First-principles data

In4Au3Ca2Si2 (Cmmm) | r²SCAN | Si 3p orbital occupancy per atom: 3.4 | occupied Si 3p band centre relative to EF: -3.27 eV
GaPdCaGe2 (I-4m2) | r²SCAN | Pd 4d orbital occupancy per atom: 9.4 | occupied Pd 4d band centre relative to EF: -3.55 eV | Ga 4s orbital occupancy per atom: 1.1 | occupied Ga 4s band centre relative to EF: -7.42 eV | Ga 4p orbital occupancy per atom: 2.2 | occupied Ga 4p band centre relative to EF: -4.71 eV
In9Zr2 (P-3m1) | r²SCAN | Zr 4d orbital occupancy per atom: 3.3 | occupied Zr 4d band centre relative to EF: -2.14 eV | In 5s orbital occupancy per atom: 1.1 | occupied In 5s band centre relative to EF: -5.80 eV | In 5p orbital occupancy per atom: 2.0 | occupied In 5p band centre relative to EF: -3.64 eV
iron(III) hydrogen diphosphate (P2_1/c) | r²SCAN+U | O 2p orbital occupancy per atom: 5.1 | normalized first moment of the occupied O 2p projected density of states about the VBM: -2.99 eV
MnPdTe6 (R-3) | r²SCAN+rVV10 | Te 5p orbital occupancy per atom: 4.1 | occupied Te 5p band centre relative to EF: -3.20 eV
FeCr2TiO6 (P1) | r²SCAN+U | Fe 3d orbital occupancy per atom: 6.2 | normalized first moment of the occupied Fe 3d projected density of states about the VBM: -3.49 eV | Cr 3d orbital occupancy per atom: 4.1 | normalized first moment of the occupied Cr 3d projected density of states about the VBM: -3.30 eV | Ti 3d orbital occupancy per atom: 1.9 | normalized first moment of the occupied Ti 3d projected density of states about the VBM: -5.09 eV
V2Fe2Co2GaAl (P-4m2) | r²SCAN | Ga 4s orbital occupancy per atom: 1.2 | occupied Ga 4s band centre relative to EF: -8.04 eV | Ga 4p orbital occupancy per atom: 2.8 | occupied Ga 4p band centre relative to EF: -3.93 eV | Al 3p orbital occupancy per atom: 2.7 | occupied Al 3p band centre relative to EF: -3.76 eV
ZrY3K3Se8 (R-3m) | r²SCAN+rVV10 | K 3p orbital occupancy per atom: 6.0 | normalized first moment of the occupied K 3p projected density of states about the VBM: -13.24 eV | Y 4d orbital occupancy per atom: 1.8 | Zr 4d orbital occupancy per atom: 2.5 | Se 4p orbital occupancy per atom: 4.8 | normalized first moment of the occupied Se 4p projected density of states about the VBM: -1.73 eV
LaNi4Al (Cmmm) | r²SCAN | La 5d orbital occupancy per atom: 2.5 | occupied La 5d band centre relative to EF: -2.81 eV | La 4f orbital occupancy per atom: 0.2 | occupied La 4f band centre relative to EF: -1.86 eV | Ni 3d orbital occupancy per atom: 8.9 | occupied Ni 3d band centre relative to EF: -1.82 eV
Au9Pd3Ca2 (C222) | r²SCAN | Pd 4d orbital occupancy per atom: 9.4 | occupied Pd 4d band centre relative to EF: -2.36 eV | Au 5d orbital occupancy per atom: 9.8 | occupied Au 5d band centre relative to EF: -4.37 eV
GaMoTaC (P-6m2) | r²SCAN | Ta 5d orbital occupancy per atom: 3.9 | occupied Ta 5d band centre relative to EF: -3.83 eV | Mo 4d orbital occupancy per atom: 5.1 | occupied Mo 4d band centre relative to EF: -3.56 eV | Ga 4s orbital occupancy per atom: 1.1 | occupied Ga 4s band centre relative to EF: -6.91 eV
VSr3Si2O8 (P-3m1) | r²SCAN+U | V 3d orbital occupancy per atom: 3.5 | normalized first moment of the occupied V 3d projected density of states about the VBM: -1.20 eV | Si 3p orbital occupancy per atom: 0.9 | normalized first moment of the occupied Si 3p projected density of states about the VBM: -6.42 eV | O 2p orbital occupancy per atom: 5.2 | normalized first moment of the occupied O 2p projected density of states about the VBM: -4.96 eV